With r2SCAN meta-GGA, we obtain for substitutional Ga on the Pt site in CsHPtF6 [C2, #5] (on 1 of 4 sublattice sites) a net magnetic moment of the simulation cell (spin only) of 1 μB and a maximum atom-resolved spin moment of 0.193 μB.

Calculations on a neutral vacancy on the Zn sublattice (4-fold site) in zinc titanium oxide (Zn2TiO4) [Imma, #74] (supercell of 28 atoms) with mBEEF yield a net magnetic moment of the simulation cell (spin only) of 2 μB and a maximum atom-resolved spin moment of 0.209 μB.

With r2SCAN+rVV10, we obtain for a neutral Al vacancy in Al2SnO5 [Cmcm] (48-atom cell) (remark: doubtful) a net magnetic moment of the simulation cell (spin only) of 3 μB and a maximum atom-resolved spin moment of 0.733 μB.

Calculations on Sb substituting for Se (next to 1 Cd, 1 Mg and 2 Zn) in MgCdZn2Se4 [Cm] (1 in 16) with BLYP+D3 yield a net magnetic moment of the simulation cell (spin only) of 1 μB and a maximum atom-resolved spin moment of 0.503 μB.